Computed values

The point defect N$_{\mathrm{Al}}$ in aluminium nitride (charge -3, spin 1/2, about C1 symmetry, nucleus: Al with 4 N at 1.81 to 1.90 Å, 2.89 Å from the atom with the most spin) was studied in PBEsol on HSE06 geometries (remark: the isotropic part lacks core polarization), where its isotropic ²⁷Al hyperfine coupling a equals -14.1 MHz and its axial ²⁷Al hyperfine coupling b (A∥ = a + 2b) equals 1.25 MHz.
Within PBEsol on HSE06 geometries, the point defect Sb$_{\mathrm{Al}}$ in corundum (aluminum(III) oxide) (charge -3, spin 1/2, about C1 symmetry, nucleus: Al with 6 O at 1.86 to 2.06 Å, 2.75 Å from the atom with the most spin) (remark: this charge is never the stable one; the isotropic part lacks core polarization) is found to have an isotropic ²⁷Al hyperfine coupling a of 122 MHz and an axial ²⁷Al hyperfine coupling b (A∥ = a + 2b) of 7.93 MHz.
The Al$_{\mathrm{Si}}$–F$_{\mathrm{O}}$ complex in alpha-quartz silicon(IV) oxide (charge -1, spin 1/2, about C1 symmetry, nucleus: Al with 3 O at 1.71 to 1.73 Å and 1 F at 1.76 Å, part of the defect, 2.97 Å from the atom with the most spin) was studied in DFT-HSE06 (remark: this charge is never the stable one; the isotropic part lacks core polarization), where its isotropic ²⁷Al hyperfine coupling a equals 6.47 MHz and its axial ²⁷Al hyperfine coupling b (A∥ = a + 2b) equals 2.49 MHz.
Within DD-PBE0 on HSE06 geometries, the Al$_{\mathrm{Si}}$–Ni$_{\mathrm{i}}$ complex in elemental silicon (charge 0, spin 1/2, about Cs symmetry, nucleus: Al with 1 Ni at 2.36 Å and 4 Si at 2.39 to 2.56 Å, part of the defect, 2.36 Å from the atom with the most spin) (remark: the isotropic part lacks core polarization) is found to have an isotropic ²⁷Al hyperfine coupling a of 4.66 MHz and an axial ²⁷Al hyperfine coupling b (A∥ = a + 2b) of 12.9 MHz.